First-principles data

compound	symmetry	lab value	method	formation energy [eV/atom]
tetragonal Hf₄MoIr₃	I4/mmm, #139	-	DFT-r2SCAN	-0.87
tetragonal NiRh₆Ir	P4/mmm, #123	-	DFT-r2SCAN	0.01
hexagonal V₄AuGaN₂	P6̄m2, #187	-	DFT-r2SCAN	-0.80
orthorhombic TiMoGe	Pmmn, #59	-	DFT-r2SCAN	-0.46
FeCoRh	I4mm	-	DFT-r2SCAN	-0.15
cubic AlV₂Se₄	Fd3̄m, #227	-	DFT-r2SCAN	-1.00
hexagonal AgF	P6̄m2, #187	AgF (rock salt (B1), Fm-3m): formation enthalpy = -1.06 eV/atom (298.15 K)	DFT-r2SCAN	-1.14
orthorhombic Sc₃Ni₄Ge₂Si₂	Immm, #71	-	DFT-r2SCAN	-0.78
tetragonal SrRuIrSn₂	P4/nmm, #129	-	DFT-r2SCAN	-0.39
cubic BaCaAuBi	F4̄3m, #216	-	r2SCAN+rVV10	-0.92
tetragonal Ti₂PdSb	P4/mmm, #123	-	DFT-r2SCAN	-0.55
Li3TmBi2Se6	C2/m	-	DFT-r2SCAN	-1.19
SrPt3Al9	R32	-	DFT-r2SCAN	-0.79
monoclinic Y₂MoCrC₃	Cm, #8	-	DFT-r2SCAN	-0.37
CaCrGe2O6	P21/c	-	r2SCAN+U	-2.24
orthorhombic SmNiGe₂	Cmcm, #63	-	DFT-r2SCAN	-0.79